Computed values

| formula | case | theory | remark | result |
|---|---|---|---|---|
| m-ZrO2 | Mg_{Zr} defect, total magnetization (μB): 0 for q = 0, 1 for q = -1 | r2SCAN | one charge is never the lowest (negative U); this method missed its lab check | charge-state transition level (0/−) referenced to the VBM 0.76 eV; charge-state transition level (0/−) under the CBM 3.39 eV |
| B3 AlAs | V_{Al} defect, total magnetization (μB): 2 for q = -1, 1 for q = -2 | HISS | the spin is unsure; this method missed its lab check | charge-state transition level (−/2−) referenced to the VBM 1.29 eV; charge-state transition level (−/2−) under the CBM 1.09 eV |
| rhombohedral MoS2 | F_{S} defect, Wyckoff 3a site, 3-fold coordinated by Mo, mean neighbour distance 2.40 Å | DD-RSH-CAM | a charge may not be stable; this method missed its lab check | charge-state transition level (0/−) referenced to the VBM 1.22 eV; charge-state transition level (0/−) under the CBM 0.10 eV |
| interstitial Mo in amorphous Y2O3 | mean of per-cell minimum-energy sites | r2SCAN+rVV10 on r2SCAN geometries | not checked against measurements; a learned potential made the glass | charge-state transition level (6+/5+) referenced to the VBM 1.24 eV; charge-state transition level (5+/4+) referenced to the VBM 1.30 eV; charge-state transition level (4+/3+) referenced to the VBM 2.08 eV |